Simulation summary

WMoS4 (space group P-6m2) by r2SCAN+D3(BJ) -> formation energy per atom -1.03 eV/atom